Computed values

Task: estimate the HSE06 hybrid DFT result for L10 PtCo in P4/mmm (remark: not the ground state).
Answer: calculated E_gap 0.00 eV
Experimentally, PtCo (phase not stated) has a band gap of 0 eV (metallic, no gap).

Task: estimate the r2SCAN meta-GGA result for cubic LiNbIrAl in No. 216.
Answer: calculated E_gap 0.28 eV

Q: What does HSE06 hybrid DFT give for monoclinic Ge in No. 12?
A: The calculated E_gap is 0.74 eV.

Q: What does HSE06 hybrid DFT give for trigonal Ti3AsO2 in No. 164 (in the Ti3PO2 lattice)?
A: The calculated E_gap is 0.00 eV.

Task: estimate the HSE06 hybrid DFT result for B8AsP3Sb4 in C2.
Answer: calculated E_gap 1.52 eV

Q: What does r2SCAN meta-GGA give for trigonal Nb2Co8NiGa in No. 156?
A: The calculated E_gap is 0.00 eV.

Task: estimate the HSE06 hybrid DFT result for tetragonal Mg5PdIn2 in No. 139 (+1% biaxial strain parallel to (001), zero out-of-plane strain).
Answer: calculated E_gap 0.00 eV

Task: estimate the HSE06 hybrid DFT result for hexagonal Ba3RhC3N3 in No. 176 (at a pressure of 8 GPa).
Answer: calculated E_gap 1.07 eV